Ru2ZrGe in P4/mmm by DFT-r2SCAN (remark: doubtful: the cell and its end members may not have kept one structure) -> energy of mixing from RuGe and RuZr in the Pm-3m structure -121.4 meV/atom